NaCl-type HfC by PW91+SOC -> N(E) within ~0.2 eV of E_F 0.131 states/eV per atom